Simulation summary

layered hexagonal GaN co-doped with 8.33 cat% Mg and 8.33 cat% Si, held flat, ε_xx = ε_yy = 0% referred to the wurtzite phase's (0001) plane, one SQS realization, Ga₄₀Mg₄Si₄N₄₈
functional: DFT (LDA)
remark: not checked against measurements
a-axis lattice parameter: 3.146 Å
lattice constant c: 4.909 Å

Sr/Hf co-doped CaTiO₃ perovskite (4 Sr replacing Ca and 4 Hf replacing Ti per 8 f.u.), space group P1, single quasi-random configuration, relaxed stress-free cell, referred to pseudocubic axes a ≤ b ≤ c
functional: DFT-PBEsol
remark: not checked against measurements
cell length a: 3.926 Å
cell parameter along the b axis: 3.948 Å
lattice parameter c: 3.982 Å
formula unit volume V_fu: 61.73 Å3

8-formula-unit perovskite BaTiO₃ cell containing 1 Mg and 1 W in place of Ti atoms, stress-free monoclinic Cm phase, most stable ordering found, pseudocubic frame with a ≤ b ≤ c
functional: DFT-PBEsol
remark: not checked against measurements
cell length a: 3.995 Å
cell parameter along the b axis: 3.995 Å
lattice parameter c: 4.026 Å
formula unit volume V_fu: 64.25 Å3
average M–X–M angle between connected octahedra: 174.4 °
maximum absolute deviation of the lattice angles α, β, γ from 90°: 0.1 °

8-formula-unit perovskite BaZrO₃ cell containing 1 Sc and 1 Nb in place of Zr atoms, stress-free C2/m structure, most stable ordering found, pseudocubic frame with a ≤ b ≤ c
functional: DFT-PBEsol
remark: not checked against measurements
cell length a: 4.159 Å
cell parameter along the b axis: 4.159 Å
lattice parameter c: 4.159 Å
formula unit volume V_fu: 71.95 Å3
average M–X–M angle between connected octahedra: 173.1 °
maximum absolute deviation of the lattice angles α, β, γ from 90°: 0.1 °

layered hexagonal AlN co-doped with 16.7 cat% Zn and 16.7 cat% Hf, held flat, ε_xx = ε_yy = -1% referred to the wurtzite phase's (0001) plane, one SQS realization, Al₃₂Zn₈Hf₈N₄₈
functional: DFT (LDA)
remark: not checked against measurements
a-axis lattice parameter: 3.161 Å
lattice constant c: 4.616 Å

Pca2₁ HfO₂ with 18.8% Ho on cation sites, compensated by vacancies on 4.69% of O sites, σ = 0, single SQS configuration, Hf₂₆Ho₆O₆₁
functional: r2SCAN+rVV10
remark: not checked against measurements; the polar phase is strongly distorted
a-axis lattice parameter: 5.207 Å
unit-cell edge b: 5.096 Å
lattice constant c: 5.120 Å

SrO/BaO superlattice (rock salt, (111) orientation), alternating 2 and 2 cation layers, zero stress, space group R3̄m, pseudocubic axes with a ≤ b ≤ c
functional: DFT (LDA)
remark: not checked against measurements
cell length a: 5.254 Å
cell parameter along the b axis: 5.254 Å
lattice parameter c: 5.254 Å
formula unit volume V_fu: 36.26 Å3
maximum absolute deviation of the lattice angles α, β, γ from 90°: 0.3 °

zinc blende GaN co-doped with 8.33% Li and 8.33% P on the cation sites, σ = 0, single SQS configuration, Ga₄₀Li₄P₄N₄₈
functional: r2SCAN+rVV10
remark: not checked against measurements
a-axis lattice parameter: 4.453 Å

Mg-doped rock-salt SrO (4 Mg replacing Sr in 16 formula units), space group P1, single quasi-random configuration, relaxed stress-free cell, referred to pseudocubic axes a ≤ b ≤ c
functional: r2SCAN+rVV10
remark: not checked against measurements
cell length a: 4.938 Å
cell parameter along the b axis: 4.966 Å
lattice parameter c: 5.044 Å
formula unit volume V_fu: 30.92 Å3
maximum absolute deviation of the lattice angles α, β, γ from 90°: 0.5 °

layered hexagonal (held flat) GaN with Zn on 16.7% of the cation sites and Zr on 16.7% of the cation sites, clamped to the wurtzite phase's (0001) plane at +2% biaxial strain, one quasi-random Ga32Zn8Zr8N48 cell
functional: r2SCAN+rVV10
remark: not checked against measurements
a-axis lattice parameter: 3.332 Å
lattice constant c: 4.839 Å

layered hexagonal (held flat) Al0.67Sc0.33N with Mg on 4.17% of the cation sites and Si on 4.17% of the cation sites, stress-free, one quasi-random Al28Sc16Si2Mg2N48 cell
functional: DFT (LDA)
remark: not checked against measurements
a-axis lattice parameter: 3.416 Å
lattice constant c: 4.216 Å

rock salt AlN with Mg on 18.8% of the cation sites and compensating vacancies on 6.25% of the N sites, stress-free, one quasi-random Al39Mg9N45 cell
functional: DFT-PBEsol
remark: not checked against measurements
a-axis lattice parameter: 4.116 Å